DFT results

AlGa6AsSb6 in Imm2, No. 44, +1% uniaxial strain along [100], other dimensions held | GGA-PBEsol | elastic strain energy 0.877 meV/atom | uniaxial tensile stress (negative in compression) 1.005 GPa
Tl2PdF6 in Fm-3m, No. 225, -2.25% uniaxial strain along [110] | LDA | volume 15.3 Å3/atom
ReCaF6 in R-3, No. 148 | GGA-PBEsol | bulk modulus B 7 GPa
Ru6Hf2B in Fm-3m, No. 225 | rVV10 | volume 14.7 Å3/atom
CdCuAgSiSe4 in I-4, No. 82 | LDA (remark: without LO-TO splitting) | maximum zone-center phonon frequency (no LO-TO splitting) 402 cm-1
ZnCo2Ge2 in P-3m1, No. 164 | PET-OMat-S (machine-learned potential) | volume 13.7 Å3/atom
MgTa2O6 in P42/mnm, +1.6% uniaxial strain along [110] | GGA-PBEsol | elastic strain energy 3.141 meV/atom | uniaxial tensile stress (negative in compression) 5.459 GPa
LaInSiSn in Pmmm, No. 47 | HSE (remark: doubtful: it includes the strain energy of another functional's geometry) | enthalpy of formation -0.40 eV atom⁻¹
V2HfC2 in Immm, No. 71 | SevenNet-l3i5 (machine-learned potential) | enthalpy of formation -0.68 eV atom⁻¹
Sc3GaO in P63/mmc | GGA-PBEsol | single-crystal elastic constant C44 53.24 GPa | νH 0.226 | polycrystalline P-wave velocity 6.378 km/s | polycrystalline shear wave velocity 3.793 km/s | θD^el 494.6 K
Ga2Ag3Ca in Cmmm, No. 65 | GGA-PBEsol | volume 19.0 Å3/atom
GaHg2AgTe4 in I-42m, No. 121 | PET-OMat-S (machine-learned potential) | arithmetic mean of the Voigt and Reuss shear moduli 14.69 GPa | Young's modulus (Voigt–Reuss–Hill average) 38.73 GPa | single-crystal elastic constant C11 48.32 GPa | single-crystal elastic constant C12 30.01 GPa | single-crystal elastic constant C13 29.49 GPa | single-crystal elastic constant C33 44.58 GPa
NbTiMo2 in F-43m, on the lattice of NbWMo2 | GGA-PBEsol | bulk resistivity at room temperature 11.4 μΩ-cm
kesterite SnZnAgCuSe4 | GGA-PBEsol | volume 24.1 Å3/atom
Al3InPAs3 in Pmm2, No. 25, -3% uniaxial strain along [010] | PET-MAD-S 1.6 (machine-learned potential) | elastic strain energy 6.849 meV/atom | uniaxial tensile stress (negative in compression) -3.147 GPa
RhAgSrH6 in F-43m, No. 216, on the lattice of CaAgRhH6 | GGA-PBEsol | static dielectric constant 9.9
NaCl2F in P4/mmm, No. 123 | RPA@r2SCAN | enthalpy of formation -1.42 eV atom⁻¹
InCu3Mg4 in P4/mmm, No. 123 | GGA-PBEsol | volume 16.7 Å3/atom
Ba2H3Br in P-3m1, +4.5% shear strain between [11-20] and [1-100] | r²SCAN | average nearest-neighbor distance ⟨dNN⟩ 2.747 Å | d_min(Ba–first shell) 2.577 Å | longest center-to-vertex distance in the Ba coordination polyhedron 3.052 Å
Ta6GaSb in Pm-3 | WC | DOS within ~0.2 eV of EF 1.198 states/eV per atom
CaHOF in R3m, No. 160, +1.6% biaxial strain in the (0001) plane | WC | volume 13.7 Å3/atom
CdBe4Te5 in I-4m2, No. 119 | r²SCAN | conduction-band effective mass 0.38 m0
CdAgY4 in P4/mmm, No. 123 | rSCAN | computed Eg 0.00 eV
Ga2AlAs3 in I-4m2 | vdW-DF3-opt1 | computed smallest direct gap 0.710 eV
RhKTe2 in P-3m1, No. 164 | HSE | computed Eg 0.97 eV
Cd3Be2SeS4 in Cm, No. 8 | GGA-PBEsol | volume 20.4 Å3/atom
Ir3Rb2CsO6 in Cm, No. 8 | HSE | wavenumber of the lowest-lying optical phonon at the Brillouin zone centre (negative if imaginary) 73.23 cm-1
MnHgS2 in Pmc21 | r²SCAN (remark: not the ground state) | max. atomic spin moment ms 4.393 μB
MoWNb2 in Fm-3m, No. 225 | OFR2 | DOS within ~0.2 eV of EF 0.589 states/eV per atom | Fermi-surface average of vF 8.021 10⁵ m/s
AlGaBAs3 in Imm2, No. 44 | HSE | volume 19.6 Å3/atom
Ti3Mn2Fe in P4/mmm | PBEsol+SOC | net magnetic moment μ 0.19 μ_B/atom
SnTi2Hf in Pmmm, No. 47 | GGA-PBEsol | bulk resistivity at room temperature 46.5 μΩ-cm